First-principles data

1. Mo4 S7 Se1 (space group P3m1, trigonal): PBEsol theoretical maximum bandgap in the neighbourhood of the Fermi energy 0.560 eV, theoretical E_gap (HOMO-LUMO) 0.560 eV
2. Cr2 Si6 Ti1 (space group C222, orthorhombic), (001) slab, 6.3 Å slab: LDA (remark: doubtful: it includes the strain energy of another functional's geometry) surface energy γ 2.4 J/m²